DFT results

r²SCAN run on Ba2ZnIn [Fm-3m, no. 225], (110) facet, 11.6 Å thick film finished: surface energy = 0.45 J/m2
r²SCAN run on CaZn [Pm-3m, no. 221], (110) facet, 5.1 Å thick film finished: surface energy = 0.68 J/m2
r²SCAN run on ordered LaSe0.8S0.2 [I4/mmm, no. 139], (100) facet, 4.2 Å thick film finished: surface energy = 0.99 J/m2
GGA-PBEsol run on tetragonal CsO2 [I4/mmm], (001) surface, 7.1 Å film finished: surface energy = 0.11 J/m2